crystal, functional, remark, effective work function [eV]
HfOs/ZrO2, r²SCAN, a learned potential made the glass; this method failed a lab check: effective work function on HfO₂, 3.76
Re/HfO2, r²SCAN, a learned potential made the glass; this method failed a lab check: effective work function on HfO₂, 4.15
Ca3Pt on amorphous HfSiO4, r²SCAN, a learned potential made the glass; this method failed a lab check: effective work function on HfO₂, 3.73
AuSr/ZrO2, r²SCAN, a learned potential made the glass; this method failed a lab check: effective work function on HfO₂, 3.57
HfRu/HfSiO4, r²SCAN, a learned potential made the glass; this method failed a lab check: effective work function on HfO₂, 4.29
Au3Ti/Al2O3, r²SCAN, a learned potential made the glass; this method failed a lab check: effective work function on HfO₂, 4.36
NbTa on amorphous HfSiO4, r²SCAN, a learned potential made the glass; this method failed a lab check: effective work function on HfO₂, 4.13
Rh/ZrO2, r²SCAN, a learned potential made the glass; this method failed a lab check: effective work function on HfO₂, 4.76